* gaseous Cr(C6H6)(CO)3, name: (benzene)tricarbonylchromium: B2GP-PLYP-D3(BJ)//ωB97X-D3(BJ) (remark: not checked against measurements; the double hybrid and the other functionals disagree; spin-contaminated; the ion is at best metastable; a dipole-bound anion wouldn't show in this basis) AEA -0.86 eV